With rev-vdW-DF2, we obtain for the (112) slab of tetragonal WSi2 with one Ti atom substituted at the W site 5.1 Å below its Si-terminated surface a shortest d(Ti–W) of 3.20 Å.